Computed values

With RPBE, we obtain for In on Ru's site in hcp Ru (P63/mmc) (remark: the same calculation in PBEsol missed its lab check) a trace of the relaxation volume tensor of 6.4 Å^3, a formation energy sensitivity to equibiaxial tensile strain in the (001) plane, ∂E_form/∂ε of -125 meV/% and a dE_f/dε (uniaxial stress ∥ [100], tensile ε > 0) of -47 meV/%.
Calculations on amorphous InGaZnO4 with OH (rearranged, 5.2 HF adsorbed per nm²) (1.16 nm² slab cell) with r2SCAN+rVV10 (remark: a rebuilt layer, which a real surface needn't reach; from a provisional projection; one patch of a glass that a learned potential made) yield an average In-O back-bond ICOHP before surface modification (bonds that stay intact, surface In that receives 1 added F) of -3.54 eV and an avg. ICOHP (In–O back bonds, intact), after modification, surface In bound to 1 added F of -3.62 eV.
With r2SCAN+rVV10, we obtain for vacancy-compensated Mg-doped HfO2 (monoclinic, P21/c) with 6.25% Mg on cation sites and 3.12% vacancies on O sites (polar-phase (001) in-plane lattice, ε_∥ = 0%, this phase in its lowest-energy epitaxial orientation, single quasirandom Hf30Mg2O62 supercell) an effective coordination number (ECN) of Mg of 5.7, an average length of bonds to Mg of 2.101 angstrom, an effective coordination number (ECN) of Hf of 6.6, an average length of bonds to Hf of 2.118 angstrom, an effective coordination number (ECN) of O of 3.4 and an average length of bonds to O of 2.118 angstrom.
Calculations on amorphous HfO2 with one added Ru atom (ground-state site in each structural model, averaged over models) with PBEsol on r2SCAN geometries (remark: not checked against measurements; a learned potential made the glass) yield an E(2+/3+) - E_VBM of 1.26 eV, an E(0/2+) - E_VBM of 2.04 eV and an E(1-/0) - E_VBM of 3.43 eV.
Calculations on an O atom (bonded to 2 In and 1 Ga; 3.48 Å from the defect) at interstitial H (charge +1; as a hydroxyl; nearest metals Zn at 2.4 Å, In at 2.6 Å, Ga at 2.6 Å, In at 2.8 Å and In at 3.1 Å) in amorphous In-Ga-Zn oxide (In:Ga:Zn = 5:1:3) with LAK on r2SCAN geometries (remark: such values missed their lab check; a learned potential made the glass) yield an oxygen-17 quadrupolar coupling C_Q of 4.03 MHz.
With ωB97M-V/SMD//B3LYP-D4, we obtain for Si-N bond breaking by H2O (NH3-assisted, aqueous, Si3N4 cluster model Si(NH2)3-N(SiH3)2) (3 additional explicit H₂O, etchant at 1 mol L⁻¹, associative reaction path) (remark: this method missed its lab check; in ωB97M-V/SMD it lies below a neighboring minimum, so is no barrier from that side) a Gibbs free energy change at 25 °C from the separated reactants to the third transition state (2 H transfers) of 40.8 kJ/mol.
Calculations on a C atom (in C6H16MoN3; bonded to 3 H and N; one of 2 alike) of the adsorbed product of the step O-Mo(NtBu)2(NMe2)* → O-Mo(NtBu)(NMe2)(NH)* + Me2C=CH2 (earlier: Mo(NtBu)2(NMe2)2 binds at O-H and loses NMe2 as HNMe2) on hydroxylated α-cristobalite SiO2(101) (single silanols, 4.9 OH/nm²) (areal coverage of 0.61 per square nanometer) with r2SCAN ΔSCF on r2SCAN+rVV10 geometries (remark: not checked against measurements; the product may have lower forms) yield a core-level C 1s binding-energy shift (relative to C bonded to 3 H and N in gaseous Mo(NtBu)2(NMe2)2) of 0.60 eV, an initial-state part of the C 1s shift (relative to C bonded to 3 H and N in gaseous Mo(NtBu)2(NMe2)2) of 1.03 eV and a final-state (screening) part of the C 1s shift (relative to C bonded to 3 H and N in gaseous Mo(NtBu)2(NMe2)2) of -0.43 eV.
Calculations on the band of the rock of CH3 bonded to N (the 2nd highest in wavenumber of 3 such; 2 modes per cell) at the reacting site after the step Si-H* + HfCp(NMe2)3 → Si-Hf(C5H5)(NMe2)2* + HNMe2 on (2×1)-reconstructed Si(100) surface with each dimer atom capped by a single H (1.2 nm² per periodic cell) with r2SCAN+rVV10 (remark: not checked against measurements; this method's intensities are noisy on Si and Ge, and weak ones by twofold or more; the product may have lower forms) yield an infrared intensity I_⊥ (per cell, field perpendicular to the surface plane) of 2.0 km/mol.